Simulation summary

[ωB97X-D3(BJ)] reactant complex of the gas-phase ligand exchange Rh(acac)(cod) + AlCl3 → Rh(cod)Cl + Al(acac)Cl2, singlet; acac: acetylacetonate, cod: 1,5-cyclooctadiene: entropy relative to the separated reactants at 298 K and 1 bar = -175.7 J/(mol K), overall charge on the first reactant's atoms by Hirshfeld (stockholder) partitioning = 0.34 e
[DFT (r2SCAN)] iridium (Fm-3m), (111) cleavage through a layer of substitutional Te on Ir sites, 3.91 Te atoms/nm² (1 per 4 primitive surface cells), charge-neutral supercell, cleaved between atomic layers 2.22 Å apart (remark: not checked against measurements): rigid ΔW_sep per Te atom (doped minus pure crystal) = -2.15 eV, maximum traction under rigid separation = 30.3 GPa, relative change in peak traction with respect to the pure crystal = -28.7 %
[r2SCAN+rVV10] an O dangling bond (backed by two Al) with added H near the interface of amorphous Al2O3 on monolayer WSe2, 1.3 Å into the amorphous Al2O3 from interface 1 (remark: one site in one model; a lower structure may be missing; not checked against measurements): energy of the passivation reaction with H2 molecules as the atom reservoir, Fermi level at the mid-gap of monolayer WSe2, exothermic < 0 = -0.82 eV
[HISS] O vacancy with 2 N in place of 2 O beside it near the interface of amorphous SiO2 on amorphous InGaZnO4, 0.7 Å into the a-InGaZnO4 from interface 2 (remark: one site in one model; one charge is only metastable; its depth differs with its charge; the same calculation in HSE06 missed its lab check): (0/-1) charge transition level above the a-InGaZnO4 VBM = 4.50 eV, (0/-2) charge transition level above the a-InGaZnO4 VBM = 3.92 eV